{"formula": "β-AlGaO3", "case": "under biaxial strain of -2% in the (001) plane", "xc": "vdW-DF2", "average electron effective mass [m_e]": 0.34}
{"formula": "Ca3PbF8", "sg": "P4/mmm", "case": "+3.6% shear strain between [110] and [001]", "xc": "GGA-PBE", "average electron effective mass [m_e]": 1.39}
{"formula": "ZrTiPb2O6", "sg": "Amm2", "xc": "GGA-PBEsol", "remark": "doubtful", "average electron effective mass [m_e]": 0.46}
{"formula": "In2O3", "sg": "Pbcn", "case": "-3.6% uniaxial strain along [001], other dimensions held", "xc": "GGA-PBEsol", "average electron effective mass [m_e]": 0.15, "experimental value": "unstrained In2O3 (Ia-3): electron mass 0.3 m_e (density-of-states)"}
{"formula": "TiSi2O6", "sg": "C222", "case": "lattice parameters set to Si2GeO6 values", "xc": "GGA-PBEsol", "remark": "doubtful", "average electron effective mass [m_e]": 3.24}
{"formula": "SbSBr (antimony sulfobromide)", "sg": "Pnma", "case": "(010) in-plane biaxial strain of +2%, no out-of-plane cell relaxation", "xc": "PBE+D3", "average electron effective mass [m_e]": 0.38}
{"formula": "CdGeO2", "sg": "P4/nmm", "case": "lattice parameters set to CdSnO2 values", "xc": "DFT-LDA", "average electron effective mass [m_e]": 0.59}
{"formula": "Ta2O5 (tantalum pentoxide)", "sg": "Cmmm", "case": "under biaxial strain of -0.5% in the (100) plane", "xc": "GGA-PBE", "remark": "doubtful", "average electron effective mass [m_e]": 0.41}
{"formula": "TiZr3O6Se2", "sg": "Pm", "case": "at 3 GPa", "xc": "r2SCAN meta-GGA", "remark": "doubtful", "average electron effective mass [m_e]": 2.50}
{"formula": "GeSnO2", "sg": "Imma", "xc": "GGA-PBE", "average electron effective mass [m_e]": 0.36}
{"formula": "SrPbSn2O6", "sg": "I4mm", "xc": "GGA-PBE", "average electron effective mass [m_e]": 0.22}
{"formula": "Cu3AgO2", "sg": "R-3m", "xc": "GGA-PBE", "average electron effective mass [m_e]": 0.83}
{"formula": "tetragonal germanium dioxide", "case": "(001) in-plane biaxial strain of +1%, no out-of-plane cell relaxation", "xc": "GGA-PBE", "average electron effective mass [m_e]": 0.22}
{"formula": "Cd3SSe2", "sg": "R3", "xc": "PBE+D3(BJ)", "average electron effective mass [m_e]": 0.08}
{"formula": "half-Heusler BiCoZr", "case": "under biaxial strain of +4.5% in the (110) plane", "xc": "r2SCAN meta-GGA", "remark": "doubtful", "average electron effective mass [m_e]": 1.45}
{"formula": "InGa3Se3S", "sg": "P3m1", "xc": "optB88-vdW", "average electron effective mass [m_e]": 0.11}
{"formula": "AlGaSb2", "sg": "Cm", "case": "applied [100]–[010] shear of +4.5%", "xc": "GGA-PBE", "average electron effective mass [m_e]": 0.03}
{"formula": "Al2In6P7As", "sg": "P3m1", "xc": "GGA-PBEsol", "average electron effective mass [m_e]": 0.08}
{"formula": "Rb3NbO8", "sg": "I-42m", "xc": "GGA-PBE", "average electron effective mass [m_e]": 2.22}
{"formula": "W2MoO9", "sg": "Cmmm", "xc": "vdW-DF2", "remark": "doubtful: the gap is so narrow that the bands may be inverted", "average electron effective mass [m_e]": 0.23}
{"formula": "GaIn3Se4", "sg": "P3m1", "case": "under biaxial strain of -1% in the (0001) plane", "xc": "DFT-LDA", "average electron effective mass [m_e]": 0.06}
{"formula": "GeSiS4", "sg": "I-4", "xc": "GGA-PBE", "average electron effective mass [m_e]": 1.06}
{"formula": "Al3Sc5N8", "sg": "C2/m", "xc": "r2SCAN meta-GGA", "remark": "doubtful", "average electron effective mass [m_e]": 0.35}
{"formula": "InGa3Te4", "sg": "P3m1", "case": "-0.8% biaxial strain in the (0001) plane", "xc": "PBE+D3(BJ)", "remark": "doubtful: the gap is so narrow that the bands may be inverted", "average electron effective mass [m_e]": 0.32}